Simulation summary

compound	symmetry	system	observed	theory	remark	result
Ba2LaNbO6	C2/m	+2% biaxial strain in the (001) plane, other dimensions held	-	PBEsol	-	hole effective mass (harmonic mean over directions) 2.012 m_0; total energy per atom referenced to zero strain 9.983 meV atom⁻¹; average in-plane stress (tensile positive) 5.102 GPa
MgScGaO4	R3m, No. 160	+1.5% biaxial strain parallel to (0001)	-	PBEsol	-	hole effective mass (harmonic mean over directions) 1.419 m_0; total energy per atom referenced to zero strain 4.282 meV atom⁻¹; average in-plane stress (tensile positive) 4.048 GPa
GeTiO3	R-3, No. 148	-2% biaxial strain parallel to (0001)	-	vdW-DF2	-	hole effective mass (harmonic mean over directions) 0.762 m_0; total energy per atom referenced to zero strain 7.283 meV atom⁻¹; average in-plane stress (tensile positive) -4.218 GPa
α-Sr3P2O8	R-3m, No. 166	+1% strain applied along the [11-20] axis	-	PBEsol	-	hole effective mass (harmonic mean over directions) 1.977 m_0; total energy per atom referenced to zero strain 0.414 meV atom⁻¹; σ_uniaxial (tensile > 0) 1.097 GPa
PbHgZnTe3	P3m1, No. 156	-	-	PBE+D3	-	hole effective mass (harmonic mean over directions) 0.236 m_0
LiZn2InSe4	I-42m	at 0.5 GPa	-	LDA	-	hole effective mass (harmonic mean over directions) 0.308 m_0
TiSiC2	P3m1, No. 156	-1.6% strain applied along the [11-20] axis	-	PBEsol	doubtful	hole effective mass (harmonic mean over directions) 1.603 m_0
ordered Ga0.75Al0.25P	Amm2, No. 38	at a pressure of 3 GPa	-	rSCAN	-	hole effective mass (harmonic mean over directions) 0.261 m_0
ordered Mg0.5Zn0.5O	Cm, No. 8	-	-	PBEsol	doubtful	hole effective mass (harmonic mean over directions) 0.926 m_0
Ga5P2As2Sb	Imm2, No. 44	-	-	r²SCAN	-	hole effective mass (harmonic mean over directions) 0.150 m_0
Ga3AlAs3Sb	Pmm2, No. 25	-	-	rSCAN	-	hole effective mass (harmonic mean over directions) 0.133 m_0
Al3B4N7	Cm, No. 8	at a pressure of 6 GPa	-	GLLB-SC	-	hole effective mass (harmonic mean over directions) 1.277 m_0
YGa2AlN4	Pm, No. 6	-	-	PBE	-	hole effective mass (harmonic mean over directions) 2.902 m_0
Li2Nb4O11	C2/m, No. 12	at a pressure of 9 GPa	-	PBE+D3(BJ)	doubtful	hole effective mass (harmonic mean over directions) 1.906 m_0
4H-SiC	P63mc	+3% uniaxial strain along [0001], other dimensions held	unstrained SiC (4H, P63mc): hole mass = 1 m_e (density-of-states)	r²SCAN	-	hole effective mass (harmonic mean over directions) 0.656 m_0; total energy per atom referenced to zero strain 15.87 meV atom⁻¹; σ_uniaxial (tensile > 0) 16.00 GPa
CdHfSi2O7	C2	-0.8% biaxial strain in the (100) plane	-	PBEsol	-	hole effective mass (harmonic mean over directions) 1.957 m_0; total energy per atom referenced to zero strain 1.157 meV atom⁻¹; average in-plane stress (tensile positive) -1.681 GPa
ScGa2Al3N6	P3m1, No. 156	-	-	PBE	-	hole effective mass (harmonic mean over directions) 0.612 m_0
Ba3ZrTi2O9	P-3m1, No. 164	under +1.5% shear between [0001] and [1-100]	-	PBEsol	doubtful	hole effective mass (harmonic mean over directions) 1.174 m_0
Cs2PtBr3F3	Fmm2	-	-	r²SCAN	doubtful	hole effective mass (harmonic mean over directions) 1.321 m_0
Al2Ga2P3As	Pm, No. 6	+1.6% strain applied along the [100] axis	-	LDA	-	hole effective mass (harmonic mean over directions) 0.287 m_0; total energy per atom referenced to zero strain 2.641 meV atom⁻¹; σ_uniaxial (tensile > 0) 2.568 GPa
SnBeS2	Cm	-	-	LDA	-	hole effective mass (harmonic mean over directions) 0.450 m_0
Sc2InGaO6	P-3m1	-	-	LDA	-	hole effective mass (harmonic mean over directions) 0.726 m_0
Ga2Al2B3As7	I-4m2, No. 119	-1.2% strain applied along the [100] axis	-	PBEsol	-	hole effective mass (harmonic mean over directions) 0.194 m_0; total energy per atom referenced to zero strain 1.351 meV atom⁻¹; σ_uniaxial (tensile > 0) -1.936 GPa
SiO2	Ima2	+1% biaxial strain in the (001) plane	-	PBEsol	doubtful	hole effective mass (harmonic mean over directions) 3.594 m_0
ordered Mg0.375Zn0.625O	Pm, No. 6	-1% strain applied along the [001] axis	-	PW91	-	hole effective mass (harmonic mean over directions) 0.763 m_0
ordered In0.2Ga0.8P	R3m, No. 160	at a pressure of 1 GPa	-	SCAN	-	hole effective mass (harmonic mean over directions) 0.282 m_0
ordered W0.75Mo0.25O3	Pmm2, No. 25	-4.5% biaxial (001) strain at constant perpendicular cell length	-	PBE	doubtful: the gap is so narrow that the bands may be inverted	hole effective mass (harmonic mean over directions) 1.479 m_0
CdZrO2Br2	P4mm, No. 99	with the lattice vectors of PbZrO2Br2	-	PBE+D3(BJ)	doubtful	hole effective mass (harmonic mean over directions) 1.685 m_0
HfGeO4	P4/nbm	-	-	PBEsol	doubtful	hole effective mass (harmonic mean over directions) 2.048 m_0
ordered Sc0.5In0.5N	P3m1, No. 156	-	-	BLYP	-	hole effective mass (harmonic mean over directions) 0.508 m_0
AsTaO4	Cmmm, No. 65	at a pressure of 1.5 GPa	-	LDA	-	hole effective mass (harmonic mean over directions) 1.734 m_0
CaSrTi2O6	Pmm2	-0.5% biaxial strain in the (001) plane	-	PBE	doubtful	hole effective mass (harmonic mean over directions) 1.366 m_0